With r2SCAN+rVV10, we obtain for C13H8CuN7S (P21/m, No. 11) an interlayer binding energy without relaxation of the isolated layer of 29.5 meV Å⁻², a center-to-center distance between adjacent layers in the bulk of 6.20 angstrom and a minimum interlayer atom–atom distance of 2.57 angstrom.
Calculations on C12H20N12Na2NiO18 (P-1, No. 2) with r2SCAN+rVV10 yield an interlayer binding energy without relaxation of the isolated layer of 91.2 meV Å⁻², a center-to-center distance between adjacent layers in the bulk of 5.20 angstrom and a minimum interlayer atom–atom distance of 1.69 angstrom.
Calculations on CsF·2H2O (Pmc21, No. 26) with r2SCAN+rVV10 yield an interlayer binding energy without relaxation of the isolated layer of 106.6 meV Å⁻², a center-to-center distance between adjacent layers in the bulk of 5.83 angstrom and a minimum interlayer atom–atom distance of 1.68 angstrom.
Calculations on KHg2RuBr8 (P-1, No. 2) with r2SCAN+rVV10 yield an interlayer binding energy without relaxation of the isolated layer of 18.6 meV Å⁻², a center-to-center distance between adjacent layers in the bulk of 5.93 angstrom and a minimum interlayer atom–atom distance of 3.10 angstrom.